Computed values

Task: estimate the r2SCAN result for Y$_{2}$NiAl$_{4}$Si$_{2}$ (I4/mmm, tetragonal).
Answer: bulk elastic modulus 101 GPa

Task: estimate the r2SCAN+rVV10 result for rubidium hexafluoroplumbate (Rb$_{2}$PbF$_{6}$) (Cmcm, orthorhombic).
Answer: heat of formation -2.66 eV atom⁻¹